Computed values

ZnRuO4 (zinc ruthenium oxide) (space group No. 13) was studied in r²SCAN, where its formation energy equals -1.1 eV/atom.

Within r²SCAN, Zr3CN2 (space group P-3m1) is found to have a formation energy of -1.7 eV/atom.

CaMg2WN4 (space group Pmn21) was studied in r²SCAN, where its formation energy equals -1.1 eV/atom.

Within r²SCAN, HfSiS (space group No. 129) is found to have a formation energy of -1.3 eV/atom.

CsZn4As3 (cesium zinc arsenide) (space group No. 123) was studied in r²SCAN, where its formation energy equals -0.4 eV/atom.

Within r2SCAN+rVV10, KPt2Se3 (potassium platinum selenide) (space group No. 166) is found to have a formation energy of -0.7 eV/atom.

K2ZrO3 (space group Pnma) was studied in r²SCAN, where its formation energy equals -2.7 eV/atom.

Within r²SCAN, RuAsTe (space group No. 14) is found to have a formation energy of -0.5 eV/atom.

Sr3IrO6 (strontium iridium oxide) (space group No. 14) was studied in r²SCAN, where its formation energy equals -2.3 eV/atom.

Within r²SCAN, NaNbSe2 (sodium niobium selenide) (space group No. 194) is found to have a formation energy of -1.2 eV/atom.

Within r2SCAN+rVV10, SrHI (space group No. 129) is found to have a formation energy of -1.4 eV/atom.

NiPt8 (space group I4/mmm) was studied in r²SCAN, where its formation energy equals 0.0 eV/atom.

Within r²SCAN, IrGeP (space group No. 31) is found to have a formation energy of -0.5 eV/atom.

ordered Mg0.75Cd0.25S (space group No. 215) was studied in r²SCAN, where its formation energy equals -1.4 eV/atom.

Within r2SCAN+rVV10, BaGa2Se4 (barium gallium selenide) (space group No. 66) is found to have a formation energy of -1.3 eV/atom.

Within r²SCAN, CaB2C6 (space group No. 42) is found to have a formation energy of -0.2 eV/atom.